r2SCAN+rVV10 run on α-cristobalite SiO2(101) with a single-silanol density of 4.9 nm⁻², gain peak (mostly the O-H stretch of weakly hydrogen-bonded OH bonded to Si; the 3rd highest in wavenumber of 4 such) in the infrared difference spectrum (after less before, reacting groups only, field normal to the surface, 20 cm-1 line width) of the step O-H* + MoOCl4 → O-MoOCl3* + HCl, 1.6 nm² supercell (remark: such values missed their lab check in r2SCAN+rVV10; the product may have lower forms) finished: harmonic frequency ω = 3729 cm-1
HSE run on alpha-alumina, Mn_Al center, most stable geometry for each charge state (remark: the supercell may bias an open shell's anisotropy; not checked against measurements) finished: biaxial strain coefficient of the formation energy, (001) plane, tensile strain positive, charge state q = 0 = -106 meV/%, minimum ∂E_form/∂ε over orientations, uniaxial tension along [100] with lateral relaxation, charge state 0 = -60 meV/%, dE_f/dε for uniaxial stress ∥ [100] (ε > 0 in tension, q = 0, max. over orientations) = -8 meV/%